Simulation summary

Boltzmann equation in r²SCAN+U run on vanadium monoxide [Pmmn, no. 59] finished: fraction of the lattice thermal conductivity from wave-like tunneling at 300 K in r2SCAN with a Hubbard U correction = 0.00 %, mean relative phonon linewidth at 300 K (r2SCAN+U) = 0.5 %
r²SCAN+rVV10 run on BaLaO6Sn2 [R32, no. 155] finished: transparency bandwidth above the lowest plasmon energy = 3.19 eV, width of the spectral range with hyperbolic behavior = 0.00 eV, CIELAB chroma C*ab = 18, lightness L* = 23, colour coordinate a* = -3, b* (yellowness/blueness) = -17
DFT (r2SCAN) run on Ga5Ru6Ti [Cmmm, no. 65] finished: heat of formation = -0.47 eV atom⁻¹
r²SCAN+U run on Ca2O5W [P21, no. 4], (11-1) face finished: surface energy γ = 0.83 J/m2
DFT (r2SCAN) run on Na3AgMgTeO6 [C2] finished: G = 39 GPa, Young's modulus of elasticity = 103 GPa
DFT (r2SCAN) run on GdBiFe2O6 [Pm] finished: total magnetic moment per atom = 0.00 μB/atom
r²SCAN+rVV10 run on AsBiDySbSe6 [P21/m, no. 11] finished: calculated density = 6.54 g/cc, E_hull (compound itself excluded from the hull) = 32 meV atom⁻¹
DFT (r2SCAN) run on CN3Zr4 [P3m1, no. 156], (10-10) face finished: surface energy γ = 2.06 J/m2
hybrid DFT (HSE06) run on AsB2P [P-4m2, no. 115] finished: heat of formation = -0.28 eV atom⁻¹
r²SCAN+rVV10 run on Zn3BeSe4 [P-43m] finished: G = 35 GPa, Young's modulus of elasticity = 89 GPa
r²SCAN+U run on samarium orthoferrite [R3c, no. 161] (remark: 4f moments left out) finished: maximum local moment m_max = 3.91 μB, magnetization = 0.00 T, energy of the lowest non-ferromagnetic order relative to the ferromagnetic state = -238 meV per magnetic atom; vs lab value: SmFeO3 (Pnma): saturation magnetisation 0.008394 T (weak ferromagnetism of canted antiferromagnet)
DFT (r2SCAN) run on Ag4AlCd4Ga3Se6Te6 [P2, no. 3] finished: average volume per atom = 29.0 A^3/atom
r²SCAN+rVV10 run on CdSb2Si [I-42d, no. 122] finished: average volume per atom = 29.9 A^3/atom
DFT (r2SCAN) run on NaNbO5Si [Pnma, no. 62] finished: bulk modulus = 108 GPa
DFT (r2SCAN) run on SmPd5Au4 [Cmmm] finished: r2SCAN resistivity of a square wire of width 8 nm at 300 K = 24.6 μΩ cm
r²SCAN+rVV10 run on CaAg2Al3 [P6/mmm] finished: heat of formation = -0.29 eV atom⁻¹
G₀W₀@r²SCAN run on BrCl2RbZn [Pnma, no. 62], gap: G0W0 finished: calculated G0W0 direct quasiparticle gap = 6.57 eV
DFT (r2SCAN) run on Ac2Ag3Al5 [P4mm, no. 99] finished: ρ(300 K) = 25.5 μΩ cm
DFT (r2SCAN) run on Os7Pr22ThTl4 [Cmc21, no. 36] (remark: 4f moments left out) finished: maximum local moment m_max = 0.08 μB, magnetization = 0.01 T, Fermi-level spin polarization magnitude = 2 %
DFT (r2SCAN) run on ReTi3 [Fm-3m, no. 225] finished: bulk modulus = 171 GPa
DFT (r2SCAN) run on ditantalum nitride [Pnnm, no. 58] finished: total magnetic moment per atom = 0.00 μB/atom
r²SCAN+rVV10 run on BaCu2Se2SnTe2 [P3121, no. 152] finished: calculated density = 5.71 g/cc, E_hull (compound itself excluded from the hull) = 53 meV atom⁻¹, cohesion energy = 3.78 eV atom⁻¹
DFT (r2SCAN) run on B2IrO6Y [R-3, no. 148] finished: bulk modulus = 186 GPa
G₀W₀@r²SCAN run on SbSn4 [R-3m, no. 166], start: r²SCAN finished: inelastic lifetime τ of 2 eV electrons in the G0W0 approximation = 10.5 fs, G0W0 electron inelastic mean free path at 2 eV = 16.0 nm, hot-hole lifetime at 2 eV (G0W0) = 7.2 fs, inelastic mean free path (IMFP) of 2 eV holes from G₀W₀ = 7.3 nm, G0W0 electron inelastic mean free path at 5 eV = 3.6 nm